DFT results

Compound; Space group; System; experiment; Method; Result
Al5P4As; I-4, tetragonal; at 1 GPa; -; RS-DDH; computed direct gap E_g,dir 2.616 eV
SnPb2SiO8; Immm, orthorhombic; -; -; hybrid DFT (HSE06); "computed direct gap E_g,dir 1.672 eV; hole effective mass m_h* harmonically averaged over directions 1.579 m0"
MnAlSi; Pnma, orthorhombic; -; -; hybrid DFT (HSE06); computed direct gap E_g,dir 2.265 eV
Mg2SeTe; R3m; -2.4% biaxial strain in the (0001) plane; -; HSE12; "computed direct gap E_g,dir 2.785 eV; strain energy E_s 8.749 meV per atom; mean in-plane stress σ_∥ (positive = tensile) -1.995 GPa"
Cd2Mg2SeTe3; P3m1, trigonal; +3% shear strain between [1-100] and [11-20]; -; TASK; computed direct gap E_g,dir 2.647 eV
Pd3HgO6; Cmmm, orthorhombic; -; -; HISS; computed direct gap E_g,dir 1.768 eV
MgCdZn4Se6; Pmm2, orthorhombic; -; -; DD-RSH-CAM; computed direct gap E_g,dir 2.816 eV
Ba3MoO6; C2/m, monoclinic; -; -; r²SCAN50+SOC; computed direct gap E_g,dir 6.838 eV
CuAgAl2Se2Te2; P1; -; -; hybrid DFT (HSE06); computed direct gap E_g,dir 2.072 eV
Sr2CaPbTe4; P2/m, monoclinic; +1% uniaxial strain along [001]; -; GW (G0W0 from r²SCAN); computed direct gap E_g,dir 3.089 eV
Cs2Ac2SeS3; Pm, monoclinic; -0.8% uniaxial strain along [100]; -; DD-RSH-CAM; computed direct gap E_g,dir 4.262 eV
SnFBr; C2/m, monoclinic; at 2 GPa; -; r²SCAN+rVV10; computed direct gap E_g,dir 2.700 eV
MgZnSe2; R-3m, rhombohedral; -3.6% biaxial strain in the (10-10) plane, other dimensions held; -; hybrid DFT (HSE06); computed direct gap E_g,dir 1.603 eV
zinc-blende GaN; F-43m; +1% biaxial strain in the (110) plane; unstrained GaN (zincblende, F-43m): band gap = 3.28 eV (0 K); optB88-vdW; computed direct gap E_g,dir 1.440 eV
Mg2CdP2; P3m1, trigonal; -; -; hybrid DFT (HSE06); computed direct gap E_g,dir 1.651 eV
TiS3; Cmcm, orthorhombic; -; TiS3 (P21/m): band gap = 1.3 eV; HSE06+D3(BJ); computed direct gap E_g,dir 0.927 eV
ZnO; P6_3mc, hexagonal; -0.5% biaxial strain in the (11-20) plane; unstrained ZnO (wurtzite, P63mc): band gap = 3.4 eV (300 K); GW (G0W0 from r²SCAN); computed direct gap E_g,dir 2.217 eV
Sc2InGaO6; P-3m1, trigonal; at 3 GPa; -; DD-r²SCANH; computed direct gap E_g,dir 4.869 eV
Ag2InAlO4; P-3m1, trigonal; -; -; hybrid DFT (HSE06); computed direct gap E_g,dir 3.018 eV
SrCa5O6; C2/m, monoclinic; -1.5% biaxial strain in the (001) plane; -; hybrid DFT (HSE06); computed direct gap E_g,dir 5.445 eV
Na2PdH6; Fm-3m; +1% uniaxial strain along [001]; -; DFT-LDA; computed direct gap E_g,dir 3.498 eV
AgP2; P21/c; -; -; evGW0@r²SCAN; computed direct gap E_g,dir 1.202 eV
CsAgPbF6; P312, trigonal; -; -; r²SCAN+SOC; computed direct gap E_g,dir 1.599 eV
SrCa4CdSe6; C2/m, monoclinic; -1.2% biaxial strain in the (010) plane; -; r²SCAN0; computed direct gap E_g,dir 3.963 eV